Simulation summary

r2SCAN predicts that tetragonal Pt₂RuNb (space group P4/mmm) has a phonon-induced electrical resistivity parallel to the basal plane at 300 K of 22.77 μΩ cm, an e-ph resistivity at 300 K (I ∥ c) of 13.64 μΩ cm, a dimensionless electron–phonon coupling λ_el-ph of 0.365 and an electron mean free path λ (300 K) of 7.394 nm.
PBEsol predicts that trigonal Zn₅MgTe₆ (space group P3m1) has a C13 of 26.83 GPa, a C33 of 93.14 GPa, a C44 of 15.75 GPa, a polycrystalline Poisson's ratio ν (Hill average) of 0.311, a longitudinal sound velocity v_l (polycrystalline) of 3.712 km/s and an aggregate shear-wave velocity V_S of 1.943 km/s.